1. trigonal vanadium(IV) selenide [P3̄m1], Cl at the Se position, sublattice concentration 1/18: PBE+D3(BJ) (remark: doubtful) net spin magnetisation per cell 0.690 μB
2. rhombohedral ordered Cd₀.₅Zn₀.₅Se [R3m], neutral Se vacancy (next to 3 Cd and 1 Zn), biaxial ε∥ = +2% in (0001) ({111} in cubic indices), 28 atoms/cell: PBEsol mean outward NN displacement Δr around the defect -0.351 Å, greatest distance moved by any host atom 0.661 Å
3. MnRh [Pm-3m], (110) surface, 4.2 Å film: PBEsol surface energy γ 2.24 J m-2
4. wurtzite CuI [P63mc], neutral H interstitial, 36-atom cell: PBE+D3(BJ) computed widest gap in the density of states around EF 2.048 eV, computed E_gap (HOMO-LUMO) 0.000 eV [measured: undoped CuI (γ, zincblende, F-43m): band gap 3.12 eV (direct)]
5. ScBi3O4S2 [Amm2]: MACE-MPA-0 (machine-learned potential) (remark: doubtful: the cell and its end members may not have kept one structure) excess enthalpy over a mechanical mixture of I4/mmm Bi₂O₂S and I4/mmm Sc₂O₂S 44.44 meV per atom
6. rhombohedral ordered CdAl₀.₅In₁.₅O₄ [R3̄m]: LDA ΔEf -2.11 eV per atom
7. La2CdSnO6 [P21/c], (001) surface, 9.0 Å film: PBEsol EA 3.66 eV
8. Sc2BiO4Cl [P4/mmm]: PBEsol Hill-averaged shear modulus GH 25.36 GPa, isotropic Young's modulus in the Voigt–Reuss–Hill (VRH) scheme 70.43 GPa, single-crystal elastic constant C11 164.8 GPa, single-crystal elastic constant C12 94.26 GPa
9. rhombohedral ordered In₀.₅GaAl₀.₅O₃ [R3], Cd at the Al position, sublattice concentration 1/4: PET-OMat-S+D3(BJ) (machine-learned potential) substitution energy 6.52 eV
10. rutile hafnium dioxide [P4₂/mnm], (001) face, 8.1 Å thick: HSE06@PBE EA 1.73 eV [measured: HfO2 (phase not stated): electron affinity 2.5 eV]
11. 1T-titanium(IV) selenide, sheet, 4-layer slab: LDA D(E) averaged from about 0.2 eV below to about 0.2 eV above EF 0.324 states/eV per atom
12. tetragonal SrCaPCl [P4/mmm], (110) face, 12.1 Å thick: rSCAN computed minimum vertical band gap 1.028 eV